At the r²SCAN level, a Ga dangling bond with three N back-bonds plus an added F atom near the interface between Si₃N₄ and the polar faces of GaN (Si₃N₄/GaN interface 1, gallium-polar (0001) orientation of the GaN, 0.6 Å into the GaN) (remark: one site in one model; one charge is only metastable; the glass itself may hold the carrier; a lower structure may be missing; the passivant also bonds to other atoms; involves a charge at which the stack's own anions bond to each other; the carrier is trapped on other atoms nearby; the same calculation in HSE06 missed its lab check) shows a +2/+1 CTL relative to the GaN VBM of -0.10 eV.

According to r²SCAN, a Ga vacancy near the interface of HfO2 on GaN(0001) (0.9 Å into the GaN from interface 1, the Ga face, (0001), of GaN against HfO2, at a site bonded to 3 N + 1 O) (remark: one site in one model; a metastable level in HSE06; the defect moves or rebonds away from this site; includes a wider rearrangement of the stack; not converged with the cell's size; the same calculation in HSE06 missed its lab check) has a +3/-2 CTL relative to the GaN VBM of 1.26 eV and a +1/0 CTL relative to the GaN VBM of 1.94 eV.

According to r²SCAN, a V_O–N complex near the Al₂SiO₅/GaN(0001) interface (0.8 Å into amorphous Al₂SiO₅ from interface 1 (Ga face, (0001), of GaN)) (remark: one site in one model; the same calculation in HSE06 missed its lab check) has a +2/0 CTL relative to the GaN VBM of 0.63 eV and a 0/-1 CTL relative to the GaN VBM of 1.63 eV.

According to HISS, a Ga vacancy near the interface of Al2O3 on GaN(0001) (3.4 Å into the GaN from interface 1, the Ga face, (0001), of GaN against Al2O3) (remark: one site in one model; a metastable level in HSE06; the same calculation in HSE06 missed its lab check) has a 0/-1 CTL relative to the GaN VBM of 2.03 eV, a -1/-2 CTL relative to the GaN VBM of 2.28 eV and a -2/-3 CTL relative to the GaN VBM of 2.06 eV.